First-principles data

When Si on C's site next to a vacancy of C in C in Fd-3m (charge -1, spin 1/2, about C2h symmetry, nucleus: C with 4 C at 1.53 to 1.55 Å, 2.46 Å from the atom with the most spin, mean of 4 alike) is calculated with DD-PBE0 on HSE06 geometries, the isotropic ¹³C hyperfine coupling constant is 7.63 MHz, the axial component b of the carbon-13 hyperfine tensor (A∥ = a + 2b) is 2.07 MHz and the spin density integrated over the atom's Voronoi cell is 0.014 electrons.
When substitutional B on the C site adjacent to substitutional N on the C site in 3C-CSi in F$\bar{4}$3m (3C polytype, charge +1, spin 1/2, about Cs symmetry, nucleus: C with 4 Si at 1.87 to 1.89 Å, 3.1 Å from the atom with the most spin, mean of 2 alike) is calculated with HSE06 hybrid DFT, the isotropic ¹³C hyperfine coupling constant is 2.45 MHz, the axial component b of the carbon-13 hyperfine tensor (A∥ = a + 2b) is 2.41 MHz, the spin density integrated over the atom's Voronoi cell is 0.021 electrons, the local s-channel spin population (PAW-sphere projection) is 0.001 electrons and the p contribution to the site's PAW-sphere spin magnetisation is 0.013 electrons.